Computed values

* amorphous SiO<sub>2</sub> surface with an OH density of 4.1 nm⁻², reaction O-H* + Ru(acac)3 → O-Ru(acac)2* + Hacac (Ru(acac)3 = tris(acetylacetonato)ruthenium) at a full inhibitor layer of bis(dimethylamino)dimethylsilane (bound by SiMe2(NMe2)2 + H* → SiC4H12N* + C2H7N; 2.1 per nm²), less one molecule per cell,, 1.45 nm² cell: r2SCAN+rVV10 (remark: one patch of a glass that a learned potential made; the reference layer relaxed to a lower form; the slab has a lower form) d<sub>short</sub>(H-O) of the reacting pairs at the TS 1.02 Å, larger reactive H-O separation at the transition state 1.44 Å, TS Ru–O distance (reacting, shortest of 3) 2.05 Å, transition-state Ru···O separation, maximum of 3 reacting pairs 2.78 Å